r2SCAN + SOC run on α-hafnium oxyphosphate, n-type carriers finished: 300 K Seebeck coefficient when doped to 1e+18 carriers per cubic centimeter = -641 μV K⁻¹, 300 K Seebeck coefficient when doped to 1e+19 carriers per cubic centimeter = -442 μV K⁻¹, 300 K Seebeck coefficient when doped to 1e+20 carriers per cubic centimeter = -245 μV K⁻¹, 300 K Seebeck coefficient when doped to 1e+21 carriers per cubic centimeter = -59 μV K⁻¹
r2SCAN meta-GGA run on monoclinic silver dithionate (P2_1/c, No. 14) finished: Froehlich coupling parameter of the electron polaron = 4.93, stabilisation energy of the electron polaron = 163 meV, average LO phonon energy = 30 meV
r2SCAN meta-GGA run on SrYCuSeS2 (Cmcm) finished: static dielectric constant = 14
r2SCAN+U run on Ni9O10 (P-1) finished: phonon contribution to the Helmholtz free energy (T = 50 K) = 64 meV atom⁻¹, phonon contribution to the Helmholtz free energy (T = 100 K) = 63 meV atom⁻¹, phonon contribution to the Helmholtz free energy (T = 200 K) = 56 meV atom⁻¹, phonon contribution to the Helmholtz free energy (T = 298 K) = 41 meV atom⁻¹, phonon contribution to the Helmholtz free energy (T = 600 K) = -40 meV atom⁻¹, phonon contribution to the Helmholtz free energy (T = 1000 K) = -205 meV atom⁻¹
r2SCAN meta-GGA run on 15R-zinc(II) sulfide finished: highest longitudinal-optic (LO) polar mode frequency = 343 cm-1 [measured: ZnS (ZnS structure): zone-centre LO phonon = 350 cm⁻¹ (infrared reflectivity oscillator fit)]
r2SCAN+U run on monoclinic W2SrO6 (C2/m, No. 12), at 600 K finished: median mean free path of heat carriers = 9.6 nm, median group velocity of heat-carrying phonons = 2.3 km s⁻¹, median phonon lifetime (heat-carrying modes) = 4.1 ps
r2SCAN meta-GGA run on tetragonal Nb2Ge (I4/mcm, No. 140) finished: median phonon energy weighted by contribution to the resistivity at 77 K = 14 meV
r2SCAN + SOC run on rhombohedral AlBiO3 (R3m, No. 160), p-type transport finished: 900 K Seebeck coefficient when doped to 1e+18 carriers per cubic centimeter = 787 μV K⁻¹, 900 K Seebeck coefficient when doped to 1e+19 carriers per cubic centimeter = 590 μV K⁻¹, 900 K Seebeck coefficient when doped to 1e+20 carriers per cubic centimeter = 397 μV K⁻¹, 900 K Seebeck coefficient when doped to 1e+21 carriers per cubic centimeter = 236 μV K⁻¹
r2SCAN + SOC run on cubic GaIrRuTi (F-43m, No. 216), n-type carriers (remark: The undoped crystal's own electrons and holes change the coefficient by 10 μV/K or more up to 10²⁰ per cm³ at 300 K, up to 10²⁰ at 600 K and up to 10²¹ at 900 K, and the second set's often at heavier doping and lower temperature too. Those values, of which some even have their sign reversed, hang on the gap, and on giving electrons and holes the same relaxation time. HSE06 gives these bands a gap of 0.52 eV) finished: 600 K Seebeck coefficient when doped to 1e+18 carriers per cubic centimeter = 27 μV K⁻¹, 600 K Seebeck coefficient when doped to 1e+19 carriers per cubic centimeter = 12 μV K⁻¹, 600 K Seebeck coefficient when doped to 1e+20 carriers per cubic centimeter = -124 μV K⁻¹, 600 K Seebeck coefficient when doped to 1e+21 carriers per cubic centimeter = -163 μV K⁻¹
r2SCAN meta-GGA run on cubic samarium stannate (Fd-3m, No. 227) (remark: without LO-TO splitting) finished: highest-frequency Γ mode without LO–TO splitting = 725 cm-1
r2SCAN meta-GGA run on tetragonal Sc4Cu3Ba3O12 (I4/mcm, No. 140), at 300 K finished: wavenumber below which vibrational modes carry 50% of the heat current = 54 cm-1, wavenumber below which vibrational modes carry 90% of the heat current = 316 cm-1
HSE06 + SOC run on tetragonal silver hexafluorotantalate (P4_2/mcm, No. 132), p-type transport (remark: The holes are so heavy that they may hop rather than move in bands, which the calculation assumes) finished: 300 K Seebeck coefficient when doped to 1e+18 carriers per cubic centimeter = 772 μV K⁻¹, 300 K Seebeck coefficient when doped to 1e+19 carriers per cubic centimeter = 574 μV K⁻¹, 300 K Seebeck coefficient when doped to 1e+20 carriers per cubic centimeter = 376 μV K⁻¹, 300 K Seebeck coefficient when doped to 1e+21 carriers per cubic centimeter = 178 μV K⁻¹